monoclinic TiO (C2/m), O–Ti antisite pair, charge: 0 by r2SCAN+U (remark: ends as another defect, in which an exchanged atom lies far from the site that it was given) → close anti-site pair energy 2.06 eV
Cu₃NdBa₂O₆ (P4/mmm), Ba–Nd antisite pair, charge: 0 by r²SCAN → close anti-site pair energy 1.36 eV
WMo3Se8 (P-6m2), Mo and W on each other's sites, charge: 0 by r2SCAN+rVV10 → close anti-site pair energy -0.03 eV
CuZn2AlS4 (I-42m), Cu and Zn on each other's sites, charge: 0 by r²SCAN → close anti-site pair energy 0.32 eV
C8H12O4 (P-1), C and O on each other's sites, charge: 0 by r2SCAN+rVV10 (remark: ends as another defect, in which an exchanged atom lies far from the site that it was given) → close anti-site pair energy 0.94 eV
Mo₄Y₂O₁₅ (P2₁/c), Mo–Y antisite pair, charge: 0 by r²SCAN → close anti-site pair energy 4.65 eV
W₇Ta (Im3̄m), Ta–W antisite pair, charge: 0 by r²SCAN → close anti-site pair energy 0.02 eV
Cu₂Ge (P6̄2m), Cu–Ge antisite pair, charge: 0 by r²SCAN → close anti-site pair energy 0.49 eV